1. amorphous InGaZnO4, O atom (bonded to 1 In and 2 Ga; 2.88 Å from the defect) at an O vacancy (charge +2; the missing O was bonded to 3 In and 1 Ga; nearest metals Ga at 2.2 Å, In at 2.2 Å, In at 2.3 Å, In at 2.6 Å and Ga at 3.4 Å): DFT (r2SCAN) (remark: such values missed their lab check; a learned potential made the glass) ¹⁷O quadrupolar coupling constant C_Q 6.26 MHz, asymmetry parameter η of the electric field gradient tensor 0.53
2. diffusion of the Al vacancy along the coincidence interface of NiAl(110) with two sheets of graphene, matched at 9:20 surface cells, rotated by 30°, graphene strained by 0.8% and -1.2%: rev-vdW-DF2 (remark: the same calculation in r2SCAN missed its lab check; an idealized interface) migration barrier along [001] 1.24 eV, migration barrier along [11̄0] 1.42 eV, migration barrier along the easiest direction, referenced to bulk -0.43 eV, migration barrier in the easiest direction minus the bulk's, plus the segregation energy -0.27 eV
3. L12 lanthanum tristannide in Pm3̄m: r²SCAN + Boltzmann transport with electron-phonon scattering (remark: this method missed its lab check on Hall coefficients for a constant mean free path; may not be converged) ordinary RH (295 K, B → 0) -0.249 ×10⁻¹⁰ m³/C, phonon-limited μH(295 K) 0.93 cm²/(V s)
4. the reaction CH3CH2CH2CH2* → CH3CH2CH2CH* + H* on Si-terminated C54-TiSi2(111): r²SCAN+rVV10//rev-vdW-DF2 (remark: the same calculation in rev-vdW-DF2 missed its lab check) activation energy (Ea) relative to the adsorbed reactant state 0.93 eV
5. clean hexagonal La₂O₃(0001) surface, reaction La(hfac)2* + Hhfac(g) → La(hfac)3* + H* (on O) at a top La atom (originally bonded to 6 O), 1.20 nm² cell: rev-vdW-DF2//r²SCAN+rVV10 (remark: not checked against measurements; a state may be metastable; crowded by its periodic images) reaction energy of the ligand's uptake -1.87 eV
6. N dangling bond (backed by three Ga) with added F near the interface of Al2O3 on GaN(0001), 1.3 Å into the GaN from interface 2, the N face, (000-1), of GaN against Al2O3: DFT (r2SCAN) (remark: one site in one model; a lower structure may be missing; the passivant doesn't stay bonded at the defect; the defect moves or rebonds away from this site; the same calculation in HSE06 missed its lab check) thermodynamic charge-state transition energy (0/-1) from the valence band top of GaN 0.69 eV, thermodynamic charge-state transition energy (-1/-2) from the valence band top of GaN 1.44 eV
7. wurtzite gallium mononitride, Ag-for-Ga substitution: hybrid DFT (HSE06) most positive stable charge state 1 e, lowest value of q among the stable charge states -2 e
8. Ir-site Cl at the commensurate IrAl(110)/TaN(0001) heterointerface, with TaN in the WC structure type and Ta-terminated, one solute atom per 1.14 nm², matched at 9:16 surface cells, rotated by 5.9°, TaN strained by -0.4% and -4.2%: RPBE (remark: the same calculation in r2SCAN missed its lab check; an idealized interface, with no sites tried inside the TaN; the conductor would break within itself first) Rice-Wang change in work of separation per solute atom, solute on the IrAl fracture surface (negative if embrittling) -3.23 eV
9. Si4O5N2 on Si(001), Si atom (bonded to 2 O at 1.65 to 1.68 Å and 2 Si at 2.42 to 2.61 Å; 2.5 Å from the defect's centre; 0.1 Å into the Si from the interface) at a Si vacancy (charge -1; spin moment 1 μB; 1.8 Å into the Si from the interface) in a stack: r²SCAN ΔSCF on HSE06 geometries (remark: atoms' shifts narrowly missed their lab check; one small model of the interface; the mean of any spin-split line; the frozen core made Si's shifts 12% too large in test molecules) Si 2p core-level shift relative to the same atom in the defect-free structure 0.18 eV
10. F occupying the oxygen site in amorphous 1:3:2 In-Ga-Zn oxide, at an O site originally bonded to Ga at 1.79 Å, Zn at 1.94 Å, Zn at 2.10 Å, In at 2.41 Å: DFT (r2SCAN) (remark: a learned potential made the glass; not checked against measurements; one site in one model; the ion has left its site, so it's more like an interstitial near a neutral vacancy) trap depth Ec − Et (+1/-1) -0.54 eV
11. elementary step C₂H₄_ad → 2 CH₂_ad on Si-terminated TaSi₂(101̄2): RPBE//rev-vdW-DF2 (remark: the surface itself rearranges) activation energy (Ea) relative to the adsorbed reactant state 1.16 eV, apparent activation barrier, referenced to the gas-phase reactant 0.80 eV
12. three-coordinated Si defect (2 × Si, 1 × O neighbors) near the interface of Si(001) with SiO₂, 1.2 Å into the Si from interface 1, total charge 0, reaction: Si-H → bare Si + H in a nearby bond: HSE06 + transition-state theory with a kT/h prefactor (remark: one path at one site in one model; this method missed its lab check) log₁₀ of the forward reaction rate (s⁻¹) including zero-point energy at 125 °C -23.3, log₁₀ of the forward reaction rate (s⁻¹) including zero-point energy at 400 °C -8.3, log10 of the ZPE-corrected reverse rate constant in s⁻¹ at 125 °C 7.1, log10 of the ZPE-corrected reverse rate constant in s⁻¹ at 400 °C 9.7
13. clean Ru(0001), ordered monolayer of the phosphonic acid C10H6F17O3P (R-PO(OH)2 → RPO3* + H2, R = 1H,1H,2H,2H-perfluorodecyl), 3.17 molecules per nm², 2 per cell: rev-vdW-DF2 (remark: not checked against measurements) ΔE_rxn per molecule (vs uncoated surface + gas, negative if favourable) -2.57 eV, monolayer formation energy per unit area from the uncoated surface and the gas (negative if favourable) -8.2 eV/nm², bare-substrate work function 5.35 eV
14. NbN (niobium(III) nitride) in P6̄m2, neutral Nb-site vacancy: RPBE on r²SCAN geometries (remark: not checked against measurements) E_f (bulk Nb reference) 3.07 eV
15. free-standing (101) slab of polar orthorhombic (Pca21) ZrO₂ with 8 cation layers, polar axis c, at +1.5% biaxial strain, bare: r²SCAN+rVV10 (remark: not checked against measurements) in-plane normal stress of the equally strained bulk along the 5.14 Å lattice vector (positive in tension) 5.88 GPa, bulk in-plane stress normal to the 5.14 Å cell axis at the film's strain (negative if compressive) 4.41 GPa, in-plane shear stress along the 5.14 Å cell axis (absolute value, bulk reference at the same strain) 0.04 GPa
16. gas-phase ion-pair dissociation e⁻ + GaH(PH₃) → Ga(PH₃)⁺ + H⁻ + e⁻: B2GP-PLYP-D3(BJ)//ωB97X-D3(BJ) (remark: not checked against measurements) thermochemical threshold at 0 K 7.50 eV